Relaxed structures from a DFT study of H at the coincidence interface of Rh(111) with O-terminated α-quartz SiO2(0001)

They can include metastable forms and reference structures, such as a clean host or a free molecule. Learned potentials proposed many of the starting structures, and made any amorphous part.

A periodic cell (HO48Rh91Si20), relaxed in r2SCAN with the first 25 atoms held:
160
Lattice="9.4058 2.3273 0 -6.7184 6.982 0 1.2485 0.1723 25.9086" pbc="T T T"
Si 6.759 2.801 22.11
Si -1.368 5.138 22.058
Si 3.538 5.823 22.062
Si 2.086 1.313 22.208
O 3.373 4.377 22.746
O -1.417 3.805 22.944
O 6.399 4.162 22.872
O -1.533 6.417 23.088
O -4.511 6.906 23.083
O 6.554 1.607 23.213
O 1.36 2.375 23.244
O 3.611 6.901 23.314
Rh -2.983 6.443 24.559
Rh 3.714 4.147 24.734
Rh -0.254 1.803 24.829
Rh 5.121 1.808 24.815
Rh 1.062 4.144 24.845
Rh 6.403 4.155 24.824
Rh -0.327 6.392 24.82
Rh 5.032 6.444 24.834
Rh 1.053 8.769 24.837
Rh 3.719 8.832 24.817
Rh 2.431 1.874 24.937
Rh -1.655 4.065 24.865
Rh 2.333 6.461 24.858
Rh 2.51 0.871 1.048
Rh 3.826 3.202 1.037
Rh 6.521 3.211 1.041
Rh -0.216 5.518 1.033
Rh 5.143 5.528 1.05
Rh -0.191 0.854 1.106
Rh -1.56 3.202 1.108
Rh 1.157 3.207 1.115
Rh -2.919 5.524 1.055
Rh 2.479 5.52 1.116
Rh -1.544 7.837 1.119
Rh 1.155 7.867 1.051
Rh 3.846 7.858 1.063
Rh 7.862 2.401 3.25
Rh -4.236 4.746 3.245
Rh -0.199 2.407 3.271
Rh 2.491 2.406 3.263
Rh 5.182 2.403 3.277
Rh -1.555 4.725 3.285
Rh 1.139 4.742 3.276
Rh 3.832 4.729 3.257
Rh 6.519 4.726 3.271
Rh -5.57 7.06 3.262
Rh -2.876 7.059 3.292
Rh -0.204 7.054 3.257
Rh 2.486 7.056 3.295
Rh 1.148 1.632 5.469
Rh 3.83 1.631 5.477
Rh 6.52 1.637 5.467
Rh -2.892 3.955 5.468
Rh -0.199 3.962 5.467
Rh 2.489 3.956 5.467
Rh 5.174 3.958 5.461
Rh 7.866 3.956 5.464
Rh -4.23 6.288 5.474
Rh -1.539 6.284 5.472
Rh 1.155 6.292 5.47
Rh 3.833 6.285 5.47
Rh 2.492 8.616 5.471
Rh -0.183 5.52 7.646
Rh 5.18 5.518 7.643
Rh -0.199 0.866 7.659
Rh 2.487 0.86 7.689
Rh -1.529 3.192 7.68
Rh 1.139 3.191 7.67
Rh 3.83 3.189 7.668
Rh 6.529 3.187 7.68
Rh -2.874 5.506 7.669
Rh 2.49 5.499 7.695
Rh -1.536 7.84 7.668
Rh 1.153 7.843 7.667
Rh 3.832 7.839 7.675
Rh 5.162 2.416 9.816
Rh -5.577 7.047 9.84
Rh -2.881 7.043 9.832
Rh -0.18 7.062 9.813
Rh 5.18 7.054 9.817
Rh -0.204 2.397 9.869
Rh 2.465 2.397 9.917
Rh 7.844 2.398 9.906
Rh -1.513 4.719 9.893
Rh 1.174 4.729 9.901
Rh 3.8 4.728 9.866
Rh 6.496 4.716 9.857
Rh 2.509 7.06 9.921
Rh 3.827 1.571 11.935
Rh 1.132 1.545 12.036
Rh 6.468 1.67 12.04
Rh -2.855 3.978 11.954
Rh -0.165 3.977 12.044
Rh 5.148 3.957 11.977
Rh 7.806 4.013 12.032
Rh -4.197 6.278 12.02
Rh -1.524 6.271 11.983
Rh 3.874 6.332 12.04
Rh 1.135 6.379 11.999
Rh 2.469 8.618 12.033
Rh 2.471 3.977 12.247
O 5.454 6.039 13.637
O 4.976 1.26 13.659
O 9.778 2.638 13.686
O 3.92 3.653 13.733
O 1.123 4.012 13.804
O 0.444 6.539 13.872
O 7.85 4.401 13.998
O -4.027 6.155 14.233
Si 4.366 2.395 14.676
H -3.739 6.979 14.663
Si 8.868 3.445 14.791
Si 1.127 5.375 14.753
Si -3.604 4.687 14.877
O 2.602 5.861 15.232
O -2.091 4.88 15.382
O 3.163 1.647 15.509
O 0.562 1.884 15.699
O 5.461 2.961 15.698
O 8.056 2.446 15.785
O 0.362 5.045 16.139
O 4.969 6.491 16.143
Si 1.886 1.556 16.539
Si 6.691 2.51 16.645
Si 3.473 6.065 16.575
Si -1.127 4.777 16.683
O -4.903 7.044 17.162
O -0.35 8.033 17.223
O -1.221 3.311 17.325
O 3.49 4.703 17.429
O 2.961 7.255 17.542
O 2.013 2.585 17.754
O -1.516 5.842 17.842
O 6.771 3.536 17.883
Si 3.733 8.47 18.284
Si 2.626 3.865 18.502
Si 7.373 4.893 18.5
Si -0.947 7.22 18.478
O 9.289 2.308 19.044
O 6.18 5.831 19.002
O 1.416 4.722 19.123
O -2.168 7.998 19.206
O 4.797 7.972 19.386
O 0.24 6.995 19.552
O 3.586 3.406 19.704
O -1.051 2.273 19.754
Si 5.701 6.867 20.133
Si 9.111 3.288 20.315
Si 1.039 5.794 20.272
Si 4.361 2.154 20.353
O 5.822 2.623 20.815
O 1.178 1.277 20.878
O -2.47 5.269 20.878
O 2.357 6.296 21.048
O 4.893 6.024 21.228
O 0.089 5.141 21.382
O 8.277 2.667 21.548
O 3.569 1.628 21.659

A slab (HO48Rh91Si20, net moment 3.6 μB), relaxed in r2SCAN with the first 25 atoms held:
160
Lattice="9.4058 2.3273 0 -6.7184 6.982 0 0 0 39.36" pbc="T T F"
Si 6.759 2.801 15.211
Si -1.368 5.138 15.159
Si 3.538 5.823 15.162
Si 2.086 1.313 15.308
O 3.373 4.377 15.846
O -1.417 3.805 16.044
O 6.399 4.162 15.973
O -1.533 6.417 16.189
O -4.511 6.906 16.183
O 1.36 2.375 16.344
O -0.164 8.589 16.314
O 3.611 6.901 16.414
Rh -2.983 6.443 17.659
Rh 3.714 4.147 17.835
Rh -0.254 1.803 17.93
Rh 5.121 1.808 17.916
Rh 1.062 4.144 17.946
Rh 6.403 4.155 17.924
Rh -0.327 6.392 17.92
Rh 5.032 6.444 17.935
Rh -5.687 6.505 17.917
Rh 1.053 8.769 17.938
Rh 2.431 1.874 18.037
Rh -1.655 4.065 17.965
Rh 2.333 6.461 17.959
O -1.006 1.521 6.525
O 3.759 2.568 6.522
O -4.148 4.897 6.541
O 0.381 6.107 6.5
O 3.197 3.74 7.47
O -4.701 6.046 7.521
O -0.064 7.269 7.523
O -1.517 2.644 7.559
Si 0.859 6.036 8.043
Si -0.591 1.413 8.086
Si 4.125 2.56 8.099
Si -3.802 4.83 8.12
O 2.369 6.277 8.491
O 0.896 1.686 8.587
O 5.584 2.908 8.636
O -2.351 5.136 8.696
O 3.456 1.51 9.123
O 8.156 2.641 9.066
O 0.23 5.003 9.106
O 4.898 6.105 9.117
Si 1.97 1.363 9.743
Si 6.691 2.545 9.748
Si 3.395 5.96 9.692
Si -1.219 4.814 9.792
O 3.217 4.478 10.316
O -4.935 6.85 10.319
O -0.269 8.047 10.334
O -1.294 3.298 10.352
O 3.126 7.01 10.893
O 1.786 2.401 10.976
O 6.607 3.58 10.986
O -1.406 5.822 11.043
Si -5.677 6.042 11.511
Si -2.098 2.58 11.568
Si 2.479 3.737 11.56
Si -0.884 7.244 11.599
O -3.243 3.576 12.082
O 1.358 4.684 12.221
O 2.532 9.228 12.166
O -2.123 8.008 12.301
O 3.555 3.381 12.709
O -4.617 5.713 12.672
O 0.302 7.034 12.678
O -1.087 2.246 12.791
Si -3.703 4.544 13.283
Si -0.312 0.957 13.398
Si 4.353 2.175 13.425
Si 1.047 5.783 13.368
O 5.796 2.666 13.923
O 1.147 1.296 13.987
O -2.453 5.268 13.986
O 2.384 6.27 14.119
O 4.922 5.984 14.36
O 0.097 5.159 14.496
O 8.267 2.674 14.642
O 3.553 1.639 14.726
Rh 5.075 3.373 20.045
Rh 7.77 3.384 20.047
Rh 1.031 5.691 20.043
Rh 1.056 1.027 20.119
Rh 3.757 1.039 20.055
Rh -3.014 3.374 20.059
Rh -0.312 3.373 20.116
Rh 2.404 3.378 20.122
Rh -4.314 5.702 20.07
Rh -1.671 5.695 20.062
Rh 3.727 5.69 20.123
Rh -0.295 8.009 20.128
Rh 2.404 8.039 20.059
Rh -1.639 2.572 22.275
Rh 1.047 2.578 22.291
Rh 3.738 2.574 22.26
Rh 6.426 2.575 22.285
Rh 9.106 2.57 22.258
Rh -2.987 4.916 22.254
Rh -0.308 4.899 22.289
Rh 2.388 4.909 22.284
Rh 5.078 4.901 22.267
Rh -4.326 7.229 22.269
Rh -1.629 7.232 22.294
Rh 1.043 7.224 22.275
Rh 3.733 7.227 22.298
Rh -0.296 1.799 24.473
Rh 2.395 1.798 24.477
Rh 5.076 1.799 24.479
Rh -1.647 4.128 24.472
Rh 1.045 4.13 24.478
Rh 3.735 4.122 24.467
Rh 6.419 4.129 24.469
Rh -5.67 6.456 24.474
Rh -2.986 6.453 24.471
Rh -0.298 6.453 24.483
Rh 2.392 6.458 24.476
Rh 5.077 6.455 24.475
Rh 1.046 8.785 24.475
Rh 1.048 1.031 26.677
Rh 3.736 1.025 26.677
Rh -2.983 3.354 26.665
Rh -0.3 3.356 26.681
Rh 2.39 3.357 26.678
Rh 5.076 3.353 26.676
Rh 7.768 3.353 26.672
Rh -4.33 5.68 26.683
Rh -1.636 5.683 26.682
Rh 1.047 5.685 26.675
Rh 3.735 5.681 26.685
Rh -0.296 8.011 26.694
Rh 2.393 8.011 26.675
Rh -1.643 2.579 28.853
Rh 1.051 2.578 28.855
Rh 3.735 2.577 28.862
Rh 6.42 2.582 28.86
Rh 9.111 2.58 28.851
Rh -2.983 4.907 28.853
Rh -0.295 4.906 28.858
Rh 2.392 4.905 28.855
Rh 5.081 4.906 28.856
Rh -4.325 7.235 28.863
Rh -1.643 7.234 28.867
Rh 1.049 7.233 28.857
Rh 3.736 7.235 28.86
Rh -0.3 1.8 31.005
Rh 2.361 1.817 31.035
Rh 5.104 1.822 31.036
Rh -1.638 4.129 31.008
Rh 1.048 4.133 31.008
Rh 3.733 4.144 31.012
Rh 6.422 4.137 31.009
Rh -5.685 6.449 31.011
Rh -2.98 6.427 31.036
Rh -0.284 6.449 31.014
Rh 2.389 6.459 31.009
Rh 5.077 6.457 31.009
Rh 1.049 8.786 31.008
H 3.738 1.026 31.982

A slab (HO48Rh91Si20, net moment 3.3 μB), relaxed in r2SCAN with the first 25 atoms held:
160
Lattice="9.4058 2.3273 0 -6.7184 6.982 0 0 0 39.36" pbc="T T F"
Si 6.759 2.801 15.211
Si -1.368 5.138 15.159
Si 3.538 5.823 15.162
Si 2.086 1.313 15.308
O 3.373 4.377 15.846
O -1.417 3.805 16.044
O 6.399 4.162 15.973
O -1.533 6.417 16.189
O -4.511 6.906 16.183
O 1.36 2.375 16.344
O -0.164 8.589 16.314
O 3.611 6.901 16.414
Rh -2.983 6.443 17.659
Rh 3.714 4.147 17.835
Rh -0.254 1.803 17.93
Rh 5.121 1.808 17.916
Rh 1.062 4.144 17.946
Rh 6.403 4.155 17.924
Rh -0.327 6.392 17.92
Rh 5.032 6.444 17.935
Rh -5.687 6.505 17.917
Rh 1.053 8.769 17.938
Rh 2.431 1.874 18.037
Rh -1.655 4.065 17.965
Rh 2.333 6.461 17.959
O -1.007 1.522 6.525
O 3.759 2.567 6.522
O -4.148 4.897 6.541
O 0.381 6.108 6.5
O 3.198 3.739 7.47
O -4.702 6.045 7.521
O -0.064 7.269 7.523
O -1.517 2.644 7.56
Si 0.859 6.035 8.043
Si -0.591 1.414 8.086
Si 4.125 2.56 8.099
Si -3.802 4.83 8.121
O 2.369 6.277 8.491
O 0.896 1.686 8.587
O 5.584 2.908 8.636
O -2.351 5.137 8.696
O 3.456 1.51 9.123
O 8.156 2.642 9.066
O 0.23 5.002 9.106
O 4.898 6.104 9.117
Si 1.97 1.363 9.743
Si 6.691 2.545 9.748
Si 3.395 5.96 9.692
Si -1.219 4.814 9.792
O 3.218 4.478 10.316
O -4.935 6.85 10.32
O -0.269 8.047 10.334
O -1.295 3.297 10.352
O 3.126 7.01 10.893
O 1.786 2.401 10.976
O 6.606 3.58 10.986
O -1.406 5.822 11.043
Si -5.677 6.042 11.512
Si -2.098 2.58 11.568
Si 2.479 3.737 11.56
Si -0.884 7.244 11.599
O -3.243 3.576 12.082
O 1.358 4.684 12.221
O 2.532 9.228 12.166
O -2.123 8.008 12.301
O 3.555 3.381 12.709
O -4.618 5.714 12.673
O 0.302 7.035 12.678
O -1.087 2.246 12.791
Si -3.703 4.544 13.283
Si -0.312 0.957 13.398
Si 4.353 2.175 13.425
Si 1.047 5.783 13.368
O 5.796 2.666 13.923
O 1.147 1.296 13.987
O -2.453 5.268 13.987
O 2.384 6.271 14.119
O 4.922 5.984 14.36
O 0.096 5.159 14.495
O 8.267 2.674 14.642
O 3.553 1.639 14.727
Rh 5.074 3.373 20.045
Rh 7.77 3.383 20.047
Rh 1.03 5.69 20.044
Rh 1.055 1.026 20.118
Rh 3.757 1.039 20.055
Rh -3.014 3.373 20.059
Rh -0.312 3.373 20.117
Rh 2.402 3.378 20.123
Rh -4.314 5.701 20.071
Rh -1.672 5.695 20.061
Rh 3.727 5.69 20.123
Rh -0.296 8.009 20.128
Rh 2.404 8.039 20.06
Rh -1.64 2.572 22.278
Rh 1.047 2.579 22.291
Rh 3.738 2.573 22.261
Rh 6.425 2.574 22.285
Rh 9.104 2.571 22.259
Rh -2.989 4.915 22.253
Rh -0.309 4.899 22.29
Rh 2.387 4.909 22.285
Rh 5.077 4.9 22.268
Rh -4.327 7.229 22.269
Rh -1.629 7.231 22.294
Rh 1.043 7.223 22.276
Rh 3.732 7.227 22.298
Rh -0.298 1.798 24.473
Rh 2.392 1.797 24.478
Rh 5.076 1.799 24.481
Rh -1.649 4.127 24.473
Rh 1.043 4.129 24.483
Rh 3.736 4.121 24.467
Rh 6.42 4.127 24.471
Rh -5.672 6.455 24.473
Rh -2.987 6.453 24.47
Rh -0.298 6.455 24.483
Rh 2.393 6.457 24.479
Rh 5.078 6.452 24.475
Rh 1.045 8.785 24.477
Rh 1.047 1.031 26.673
Rh 3.736 1.024 26.675
Rh -2.984 3.356 26.67
Rh -0.297 3.353 26.686
Rh 2.388 3.357 26.676
Rh 5.074 3.354 26.68
Rh 7.764 3.352 26.683
Rh -4.332 5.679 26.681
Rh -1.637 5.68 26.678
Rh 1.046 5.684 26.676
Rh 3.733 5.682 26.685
Rh -0.297 8.009 26.698
Rh 2.39 8.012 26.676
Rh -1.646 2.576 28.858
Rh 1.048 2.578 28.858
Rh 3.737 2.576 28.856
Rh 6.421 2.581 28.872
Rh 9.108 2.58 28.853
Rh -2.985 4.904 28.853
Rh -0.297 4.907 28.86
Rh 2.392 4.906 28.857
Rh 5.081 4.903 28.857
Rh -4.327 7.234 28.854
Rh -1.643 7.233 28.86
Rh 1.049 7.236 28.86
Rh 3.733 7.235 28.86
Rh -0.284 1.811 31.004
Rh 2.388 1.803 31.009
Rh 5.051 1.784 31.048
Rh -1.645 4.131 31.01
Rh 1.046 4.131 31.01
Rh 3.719 4.134 31.006
Rh 6.418 4.162 31.049
Rh -0.297 6.441 31.008
Rh -5.673 6.457 31.008
Rh -2.984 6.457 31.008
Rh 2.388 6.46 31.011
Rh 5.074 6.457 31.01
Rh 1.075 8.774 31.048
H 6.42 2.577 31.98

A slab (HO48Rh91Si20, net moment 3.3 μB), relaxed in r2SCAN with the first 25 atoms held:
160
Lattice="9.4058 2.3273 0 -6.7184 6.982 0 0 0 39.36" pbc="T T F"
Si 6.759 2.801 15.211
Si -1.368 5.138 15.159
Si 3.538 5.823 15.162
Si 2.086 1.313 15.308
O 3.373 4.377 15.846
O -1.417 3.805 16.044
O 6.399 4.162 15.973
O -1.533 6.417 16.189
O -4.511 6.906 16.183
O 1.36 2.375 16.344
O -0.164 8.589 16.314
O 3.611 6.901 16.414
Rh -2.983 6.443 17.659
Rh 3.714 4.147 17.835
Rh -0.254 1.803 17.93
Rh 5.121 1.808 17.916
Rh 1.062 4.144 17.946
Rh 6.403 4.155 17.924
Rh -0.327 6.392 17.92
Rh 5.032 6.444 17.935
Rh -5.687 6.505 17.917
Rh 1.053 8.769 17.938
Rh 2.431 1.874 18.037
Rh -1.655 4.065 17.965
Rh 2.333 6.461 17.959
O -1.009 1.525 6.52
O 3.761 2.567 6.518
O -4.145 4.894 6.537
O 0.38 6.109 6.495
O 3.198 3.739 7.465
O -4.699 6.044 7.514
O -0.065 7.27 7.52
O -1.519 2.645 7.557
Si 0.859 6.035 8.038
Si -0.592 1.414 8.081
Si 4.126 2.56 8.095
Si -3.801 4.829 8.116
O 2.369 6.276 8.486
O 0.896 1.686 8.58
O 5.584 2.907 8.633
O -2.351 5.136 8.693
O 3.455 1.509 9.118
O 8.156 2.64 9.059
O 0.23 5.001 9.1
O 4.897 6.104 9.113
Si 1.969 1.363 9.738
Si 6.691 2.544 9.744
Si 3.394 5.959 9.687
Si -1.218 4.814 9.788
O -1.294 3.297 10.348
O 3.216 4.478 10.311
O -4.937 6.85 10.314
O -0.268 8.047 10.33
O 3.125 7.01 10.888
O 1.785 2.401 10.97
O 6.609 3.579 10.982
O -1.403 5.821 11.039
Si -5.677 6.041 11.507
Si -2.096 2.579 11.565
Si 2.479 3.736 11.556
Si -0.881 7.243 11.595
O -3.241 3.574 12.081
O 1.359 4.683 12.219
O 2.533 9.226 12.165
O -2.12 8.007 12.299
O 3.556 3.379 12.703
O -4.615 5.711 12.666
O 0.305 7.034 12.674
O -1.084 2.244 12.787
Si -3.702 4.543 13.281
Si -0.312 0.956 13.396
Si 4.354 2.174 13.423
Si 1.047 5.782 13.366
O 5.796 2.665 13.923
O 1.147 1.294 13.987
O -2.453 5.267 13.987
O 2.383 6.269 14.118
O 4.921 5.985 14.358
O 0.096 5.16 14.493
O 8.266 2.674 14.639
O 3.552 1.639 14.724
Rh 5.075 3.373 20.044
Rh 7.77 3.384 20.047
Rh 1.03 5.691 20.043
Rh 1.055 1.027 20.119
Rh 3.757 1.04 20.055
Rh -3.014 3.374 20.058
Rh -0.312 3.373 20.117
Rh 2.403 3.379 20.122
Rh -4.314 5.702 20.071
Rh -1.672 5.695 20.061
Rh 3.727 5.69 20.123
Rh -0.295 8.009 20.128
Rh 2.404 8.039 20.059
Rh -1.639 2.572 22.277
Rh 1.047 2.578 22.29
Rh 3.738 2.573 22.259
Rh 6.425 2.575 22.284
Rh 9.105 2.571 22.259
Rh -2.988 4.916 22.252
Rh -0.308 4.9 22.289
Rh 2.388 4.91 22.283
Rh 5.078 4.901 22.267
Rh -4.326 7.229 22.269
Rh -1.629 7.231 22.294
Rh 1.042 7.224 22.275
Rh 3.733 7.228 22.298
Rh -0.296 1.801 24.476
Rh 2.396 1.798 24.476
Rh 5.077 1.799 24.48
Rh -1.648 4.129 24.471
Rh 1.044 4.13 24.478
Rh 3.736 4.122 24.465
Rh 6.42 4.13 24.469
Rh -5.672 6.455 24.474
Rh -2.985 6.454 24.472
Rh -0.298 6.453 24.485
Rh 2.392 6.458 24.476
Rh 5.077 6.454 24.474
Rh 1.046 8.785 24.474
Rh 1.046 1.032 26.674
Rh 3.735 1.025 26.679
Rh -2.983 3.356 26.668
Rh -0.297 3.354 26.685
Rh 2.389 3.359 26.674
Rh 5.075 3.354 26.673
Rh 7.764 3.353 26.676
Rh -4.33 5.681 26.68
Rh -1.635 5.682 26.684
Rh 1.047 5.686 26.675
Rh 3.735 5.681 26.685
Rh -0.296 8.011 26.696
Rh 2.393 8.012 26.674
Rh -1.643 2.581 28.856
Rh 1.051 2.58 28.857
Rh 3.736 2.577 28.854
Rh 6.419 2.581 28.861
Rh 9.109 2.58 28.852
Rh -2.983 4.907 28.853
Rh -0.296 4.91 28.86
Rh 2.391 4.908 28.854
Rh 5.081 4.905 28.854
Rh -4.324 7.234 28.854
Rh -1.642 7.234 28.868
Rh 1.048 7.233 28.857
Rh 3.736 7.235 28.858
Rh -0.295 1.803 31.007
Rh 2.375 1.811 31.004
Rh 5.076 1.834 31.046
Rh -1.641 4.117 31.006
Rh 1.047 4.134 31.009
Rh 3.732 4.13 31.008
Rh 6.42 4.132 31.01
Rh -3.008 6.442 31.044
Rh -0.269 6.445 31.048
Rh -5.673 6.456 31.008
Rh 2.391 6.461 31.009
Rh 5.077 6.457 31.009
Rh 1.06 8.796 31.006
H -1.642 7.232 31.982
